Calculations on the (110) surface of Rb2CdZn2O4 (C2/m) (6.5 Å film) with hybrid DFT (HSE06) yield a slab thickness between the outermost nuclei of 6.313 Å and a shortest interatomic distance of 1.827 Å. With DFT (r2SCAN), we obtain for the (11-20) facet of trigonal GaSrSiH (P3m1) (6.2-Å-thick slab) a slab thickness between the outermost nuclei of 6.471 Å. With DFT (r2SCAN), we obtain for the (11-20) facet of trigonal SnGaBaH (P3m1) (11.3-Å-thick slab) a slab thickness between the outermost nuclei of 11.28 Å and a shortest interatomic distance of 1.623 Å. With DFT (r2SCAN), we obtain for the (100) surface of BaFe2Si2 (I4/mmm) (8.1 Å film) a slab thickness between the outermost nuclei of 6.233 Å. With hybrid DFT (HSE06), we obtain for the (0 1 0) facet of monoclinic CdK2SbH (P2_1/m) (4.8-Å-thick slab) a slab thickness between the outermost nuclei of 3.609 Å and a shortest interatomic distance of 1.846 Å. Calculations on the (100) surface of LaHS2 (P21/m) (15.6 Å film) with DFT-PBEsol yield a slab thickness between the outermost nuclei of 14.69 Å and a shortest interatomic distance of 1.355 Å. Calculations on the (0 1 0) facet of monoclinic AgH3NBr (P2_1/m) (14.8-Å-thick slab) with hybrid DFT (HSE06) yield a slab thickness between the outermost nuclei of 14.13 Å and a shortest interatomic distance of 1.012 Å. With DFT (r2SCAN), we obtain for the (10-10) facet of hexagonal TiAlSiN (P6_3mc) (9.8-Å-thick slab) a slab thickness between the outermost nuclei of 10.37 Å. With DFT-PBEsol, we obtain for the (100) surface of AuSn5P4 (I4/mmm) (5.9 Å film) (remark: doubtful: the cell's symmetry or starting geometry may have kept it from a lower structure) a slab thickness between the outermost nuclei of 3.947 Å. Calculations on the (100) surface of IrAu2Zn5 (I4/mmm) (4.0 Å film) with DFT (r2SCAN) (remark: doubtful: the cells may differ in a second way, such as a distortion that only some of them made, so their differences needn't come from the stated change) yield a slab thickness between the outermost nuclei of 2.884 Å. Calculations on the (10-10) facet of rhombohedral Bi2BaLi4 (R-3m) (4.2-Å-thick slab) with DFT (r2SCAN) (remark: doubtful: the cells may differ in a second way, such as a distortion that only some of them made, so their differences needn't come from the stated change) yield a slab thickness between the outermost nuclei of 4.430 Å. Calculations on the (11-20) surface of CaZnAsH (R-3m) (10.2 Å film) with hybrid DFT (HSE06) yield a slab thickness between the outermost nuclei of 8.607 Å and a shortest interatomic distance of 1.669 Å. With hybrid DFT (HSE06), we obtain for the (0 1 0) facet of orthorhombic CaH2F4 (Fddd) (7.5-Å-thick slab) a slab thickness between the outermost nuclei of 6.401 Å and a shortest interatomic distance of 1.040 Å. With hybrid DFT (HSE06), we obtain for the (0 1 0) facet of monoclinic LuHOSe (P2_1/m) (7.8-Å-thick slab) a slab thickness between the outermost nuclei of 7.520 Å and a shortest interatomic distance of 0.962 Å. Calculations on the (11-20) facet of rhombohedral AgSb3 (R-3m) (12.6-Å-thick slab) with DFT (r2SCAN) yield a slab thickness between the outermost nuclei of 10.68 Å. Calculations on the (11-20) facet of trigonal CoAgK2H6 (P-3m1) (8.4-Å-thick slab) with hybrid DFT (HSE06) yield a slab thickness between the outermost nuclei of 7.707 Å and a shortest interatomic distance of 1.545 Å. With DFT-PBEsol, we obtain for the (11-20) facet of rhombohedral InKH (R-3m) (5.1-Å-thick slab) a slab thickness between the outermost nuclei of 2.802 Å and a shortest interatomic distance of 1.916 Å. With hybrid DFT (HSE06), we obtain for the (10-11) facet of trigonal Mg2SrH6 (P-31m) (10.0-Å-thick slab) a slab thickness between the outermost nuclei of 8.956 Å and a shortest interatomic distance of 1.870 Å. Calculations on the (11-20) facet of hexagonal SrHOCl (P6_3mc) (4.1-Å-thick slab) with hybrid DFT (HSE06) yield a slab thickness between the outermost nuclei of 3.181 Å and a shortest interatomic distance of 0.957 Å. Calculations on the (1 0 0) facet of monoclinic Rb5H3Cl2 (C2/m) (12.5-Å-thick slab) with hybrid DFT (HSE06) yield a slab thickness between the outermost nuclei of 10.88 Å and a shortest interatomic distance of 2.585 Å. Calculations on the (0001) facet of hexagonal YH3O3 (7.0-Å-thick slab) with hybrid DFT (HSE06) yield a slab thickness between the outermost nuclei of 6.843 Å and a shortest interatomic distance of 0.959 Å. Calculations on the (11-20) facet of hexagonal ScSH (P-6m2) (5.2-Å-thick slab) with hybrid DFT (HSE06) yield a slab thickness between the outermost nuclei of 3.795 Å and a shortest interatomic distance of 1.859 Å. With hybrid DFT (HSE06), we obtain for the (11-20) surface of SrAlSiH (P3m1) (8.4 Å film) a slab thickness between the outermost nuclei of 8.649 Å and a shortest interatomic distance of 1.655 Å. With DFT (r2SCAN), we obtain for the (1 1 0) facet of orthorhombic Ga4Zn3Mg2 (Fmmm) (4.4-Å-thick slab) (remark: doubtful: the cells may differ in a second way, such as a distortion that only some of them made, so their differences needn't come from the stated change) a slab thickness between the outermost nuclei of 3.128 Å. Calculations on the (0 1 0) facet of orthorhombic CsHO (Pnma) (8.6-Å-thick slab) with hybrid DFT (HSE06) yield a slab thickness between the outermost nuclei of 6.927 Å and a shortest interatomic distance of 0.962 Å. With hybrid DFT (HSE06), we obtain for the (0 1 0) facet of artroeite (H2PbAlO2F3) (11.6-Å-thick slab) a slab thickness between the outermost nuclei of 10.22 Å and a shortest interatomic distance of 0.970 Å. Calculations on the (1 0 0) facet of orthorhombic CdPb4S5 (Immm) (8.2-Å-thick slab) with DFT (r2SCAN) yield a slab thickness between the outermost nuclei of 6.541 Å and a shortest interatomic distance of 2.454 Å. With hybrid DFT (HSE06), we obtain for the (100) surface of Ba2PdPH (P21/m) (13.0 Å film) a slab thickness between the outermost nuclei of 11.33 Å and a shortest interatomic distance of 1.745 Å. Calculations on the (010) surface of Rb2H2Te (C2/c) (11.8 Å film) with hybrid DFT (HSE06) yield a slab thickness between the outermost nuclei of 10.37 Å and a shortest interatomic distance of 0.750 Å. With hybrid DFT (HSE06), we obtain for the (1 0 0) facet of orthorhombic RbHS (rubidium hydrogen sulfide) (Cmcm) (7.3-Å-thick slab) a slab thickness between the outermost nuclei of 6.638 Å and a shortest interatomic distance of 1.336 Å. Calculations on the (110) surface of Cs2KIrH6 (Fm-3m) (9.3 Å film) with hybrid DFT (HSE06) yield a slab thickness between the outermost nuclei of 8.540 Å and a shortest interatomic distance of 1.653 Å. Calculations on the (0 0 1) facet of monoclinic InHBr (C2/m) (4.5-Å-thick slab) with DFT-PBEsol yield a slab thickness between the outermost nuclei of 2.659 Å and a shortest interatomic distance of 0.762 Å.